Simulation summary

When TeSO<sub>4</sub> (Cc) is calculated with r²SCAN, the average on-site force constant of Te is 355 N/m, the average on-site force constant of S is 637 N/m and the average on-site force constant of O is 244 N/m.
We ran r²SCAN on Sr3AlO4F (I4/mcm) and found that its average on-site force constant of Sr is 127 N/m, its average on-site force constant of Al is 458 N/m, its average on-site force constant of O is 179 N/m and its average on-site force constant of F is 81 N/m.
We ran r²SCAN on α-strontium phosphate (R-3m) and found that its average on-site force constant of Sr is 108 N/m, its average on-site force constant of P is 1014 N/m and its average on-site force constant of O is 317 N/m.
We ran r²SCAN on TaO<sub>2</sub> (tantalum dioxide) (I4<sub>1</sub>/a) and found that its average on-site force constant of Ta is 433 N/m and its average on-site force constant of O is 217 N/m.
When Y<sub>2</sub>O<sub>2</sub>(CN<sub>2</sub>) (yttrium oxycyanamide) (P-3m1) is calculated with r²SCAN, the average on-site force constant of Y is 243 N/m, the average on-site force constant of C is 871 N/m, the average on-site force constant of O is 194 N/m and the average on-site force constant of N is 490 N/m.
When La<sub>4</sub>Cu<sub>4</sub>O<sub>4</sub>SeS<sub>3</sub> (P4mm) is calculated with r²SCAN, the average on-site force constant of La is 188 N/m, the average on-site force constant of Cu is 36 N/m, the average on-site force constant of O is 147 N/m, the average on-site force constant of Se is 98 N/m and the average on-site force constant of S is 94 N/m.
When manganotapiolite (manganese tantalate) is calculated with r2SCAN+U, the average on-site force constant of Mn is 136 N/m, the average on-site force constant of Ta is 447 N/m and the average on-site force constant of O is 222 N/m.
When FeBr<sub>2</sub>·4H<sub>2</sub>O (P2<sub>1</sub>/c) is calculated with r2SCAN+U+rVV10, the average on-site force constant of Fe is 158 N/m, the average on-site force constant of O is 573 N/m, the average on-site force constant of H is 265 N/m and the average on-site force constant of Br is 50 N/m.
We ran r2SCAN+rVV10 on Cs<sub>2</sub>Y<sub>2</sub>PaSe<sub>6</sub> (C2/m) and found that its average on-site force constant of Cs is 29 N/m, its average on-site force constant of Y is 121 N/m, its average on-site force constant of Pa is 184 N/m and its average on-site force constant of Se is 88 N/m.
We ran r2SCAN+U on Na<sub>2</sub>BaCoV<sub>2</sub>O<sub>8</sub> (P-3) and found that its average on-site force constant of Na is 46 N/m, its average on-site force constant of Ba is 84 N/m, its average on-site force constant of Co is 165 N/m, its average on-site force constant of V is 826 N/m and its average on-site force constant of O is 230 N/m.
When Ba3Sc2O6 (I4/mmm) is calculated with r²SCAN, the average on-site force constant of Ba is 106 N/m, the average on-site force constant of Sc is 290 N/m and the average on-site force constant of O is 129 N/m.
When elpasolite Cs<sub>2</sub>NaErCl<sub>6</sub> is calculated with r2SCAN+rVV10, the average on-site force constant of Cs is 20 N/m, the average on-site force constant of Na is 46 N/m, the average on-site force constant of Er is 186 N/m and the average on-site force constant of Cl is 58 N/m.
We ran r²SCAN on Pb<sub>4</sub>ZrTi<sub>3</sub>O<sub>12</sub> (PZT 25/75) (I4mm) and found that its average on-site force constant of Pb is 98 N/m, its average on-site force constant of Zr is 363 N/m, its average on-site force constant of Ti is 373 N/m and its average on-site force constant of O is 169 N/m.
When Ba<sub>3</sub>SrSb<sub>2</sub>O<sub>9</sub> (P-1) is calculated with r²SCAN, the average on-site force constant of Ba is 80 N/m, the average on-site force constant of Sr is 176 N/m, the average on-site force constant of Sb is 601 N/m and the average on-site force constant of O is 179 N/m.
We ran r²SCAN on W3Mn3C (Fd-3m) and found that its average on-site force constant of W is 237 N/m, its average on-site force constant of Mn is 184 N/m and its average on-site force constant of C is 305 N/m.
We ran r²SCAN on β-HfB<sub>2</sub>O<sub>5</sub> and found that its average on-site force constant of Hf is 370 N/m, its average on-site force constant of B is 516 N/m and its average on-site force constant of O is 384 N/m.